{"compound": "Mg2HgZnSe4", "space_group": "I-42m", "method": "DFT-PBEsol", "Debye temperature from elastic constants [K]": 208.4}
{"compound": "AgTeS", "space_group": "P1", "method": "PET-OMat-S (machine-learned potential)", "Debye temperature from elastic constants [K]": 143.6}
{"compound": "ZrGaAl2", "space_group": "I4/mmm", "method": "DFT-PBEsol", "Debye temperature from elastic constants [K]": 511.7}
{"compound": "TiTaPtAl5", "space_group": "Pmm2", "method": "DFT-PBEsol", "Debye temperature from elastic constants [K]": 448.2}
{"compound": "Zr6C5", "space_group": "C2/m", "method": "DFT-PBEsol", "Debye temperature from elastic constants [K]": 648.6}
{"compound": "Be2HgZnS4", "space_group": "P3m1", "method": "DFT-PBEsol", "Debye temperature from elastic constants [K]": 342.6}
{"compound": "HfZrCO", "space_group": "P4/mmm", "method": "DFT (LDA)", "Debye temperature from elastic constants [K]": 536.4}
{"compound": "Mo2B3", "space_group": "Imm2", "method": "DFT-HSE06", "Debye temperature from elastic constants [K]": 849.3}
{"compound": "Bi4P2Se3S", "space_group": "Cm", "method": "DFT-PBEsol", "Debye temperature from elastic constants [K]": 195.7}
{"compound": "ZrTaNbSi6", "space_group": "P2", "method": "DFT-PBEsol", "Debye temperature from elastic constants [K]": 610.8}
{"compound": "BaB2ZrS3O3", "space_group": "P1", "method": "DFT-PBEsol", "Debye temperature from elastic constants [K]": 346.0}
{"compound": "InGa4P3As2", "space_group": "Imm2", "method": "PET-OMAD-S (machine-learned potential)", "Debye temperature from elastic constants [K]": 326.5}
{"compound": "LaBiGa2O6", "space_group": "R3", "method": "DFT-PBEsol", "Debye temperature from elastic constants [K]": 436.9}
{"compound": "Cs4Cd2SnSi", "space_group": "Amm2", "method": "LC-ωPBE+SOC", "Debye temperature from elastic constants [K]": 109.7}
{"compound": "CsRbAuBi", "space_group": "Ama2", "method": "DFT-PBEsol", "Debye temperature from elastic constants [K]": 84.58}
{"compound": "CsLiSnS2", "space_group": "C2/m", "method": "PET-OMAD-S (machine-learned potential)", "Debye temperature from elastic constants [K]": 179.3}
{"compound": "ordered Mg0.5Zn0.5Se", "space_group": "Pna21", "method": "revPBE0", "Debye temperature from elastic constants [K]": 260.5}
{"compound": "Pt2B", "space_group": "Pnnm", "method": "DFT-r2SCAN", "Debye temperature from elastic constants [K]": 273.8}
{"compound": "Cd2Zn2S3Se", "space_group": "R3m", "method": "DFT-PBEsol", "Debye temperature from elastic constants [K]": 255.4}
{"compound": "Hf2MoN3", "space_group": "Immm", "method": "DFT-PBEsol", "Debye temperature from elastic constants [K]": 456.4}
{"compound": "K2CaMg2Te4", "space_group": "C2/m", "method": "DFT-PBEsol", "Debye temperature from elastic constants [K]": 178.3}
{"compound": "MgPt2Cd", "space_group": "I4/mmm", "method": "DFT-HSE06", "Debye temperature from elastic constants [K]": 279.5}
{"compound": "K4GaBr5", "space_group": "I4", "method": "DFT-PBEsol", "Debye temperature from elastic constants [K]": 163.4}
{"compound": "MgPbSe2", "space_group": "P-3m1", "method": "DFT-PBEsol", "Debye temperature from elastic constants [K]": 241.6}
{"compound": "La2BCl", "space_group": "R-3m", "method": "DFT-PBEsol", "Debye temperature from elastic constants [K]": 265.2}
{"compound": "Mg3AlGaS6", "space_group": "R3m", "method": "DFT-PBEsol", "Debye temperature from elastic constants [K]": 290.4}
{"compound": "Ta5Mo3", "space_group": "Cmmm", "method": "DFT-PBEsol", "Debye temperature from elastic constants [K]": 297.3}
{"compound": "Ir2NiAgAl4", "space_group": "Cmmm", "method": "DFT-PBEsol", "Debye temperature from elastic constants [K]": 360.4}
{"compound": "TiSn3S8", "space_group": "R-3m", "method": "DFT-PBEsol", "Debye temperature from elastic constants [K]": 292.2}
{"compound": "LiPbBr3", "space_group": "P21/m", "method": "SevenNet-0 (machine-learned potential)", "Debye temperature from elastic constants [K]": 78.65}
{"compound": "YPdAl2", "space_group": "Cmcm", "method": "DFT-PBEsol", "Debye temperature from elastic constants [K]": 381.9}
{"compound": "Ca2VO3", "space_group": "Immm", "method": "HISS", "Debye temperature from elastic constants [K]": 686.2}